Computed values

V2MoPd (space group P4/nmm), keeping the V2MoAu lattice by GGA-PBEsol => calculated band gap 0.00 eV
beta-silicon nitride (space group P63/m) by HSE => lowest zone-center optical phonon frequency (negative if imaginary) 182.8 cm^-1
Mg2Al2S2Se3 (space group P-3m1), uniaxial [1-100] strain of -4.5% by r²SCAN0 => calculated band gap 2.84 eV
Ti3FeRh2 (space group P4/mmm), keeping the Zr3FeRh2 lattice by GGA-PBEsol (remark: without LO-TO splitting) => highest optical phonon frequency at Γ 205 cm^-1
RbNaH2 (space group Amm2) by r²SCAN+D4 => average high-frequency dielectric constant 2.819, static refractive index n(0) averaged over directions 1.679
Mo4AlC2As (space group P-6m2) by MS2 => density of states within about 0.2 eV of the Fermi energy 0.660 states/eV per atom
ZrNbN2 (space group C2/m) by optB86b-vdW => average volume per atom 11.4 A^3/atom
ordered TaW0.5Mo0.5C2 (space group Amm2) by r²SCAN => calculated band gap 0.00 eV
half-Heusler TaFeSb (space group F-43m), under biaxial strain of +0.8% in the (111) plane by MS1 => calculated direct gap Eg,dir 1.599 eV
TaS2 (space group R-3m) by r²SCAN+rVV10 => density of states within about 0.2 eV of the Fermi energy 0.505 states/eV per atom, average band velocity magnitude at EF 5.306 10⁵ m/s
ZrAl3-type Pd3In (space group I4/mmm), -2% biaxial strain in the (100) plane by HSE (remark: without LO-TO splitting) => highest optical phonon frequency at Γ 212 cm^-1
ScPdP (space group P-62m) by HSE => formation energy per atom -1.44 eV atom⁻¹
ZrTa2Nb2 (space group C2/m) by r²SCAN => density of states within about 0.2 eV of the Fermi energy 1.463 states/eV per atom
sanmartinite (zinc tungstate), uniaxial ε_[001] = +2.4%, ε⊥ = 0 by evGW0@r²SCAN => calculated direct gap Eg,dir 4.899 eV
Ga5AlN2As4 (space group P3m1) by GGA-PBEsol => single-crystal elastic constant C44 38.37 GPa, Poisson's ratio (Voigt–Reuss–Hill average) 0.310, Vickers hardness (empirical model) 5.430 GPa, longitudinal sound speed in the polycrystalline material 5.016 km/s, polycrystalline shear wave velocity 2.631 km/s, θD from elastic constants 329.9 K
MoRuNiAl (space group F-43m) by HSE (remark: doubtful) => lowest zone-center optical phonon frequency (negative if imaginary) 142.8 cm^-1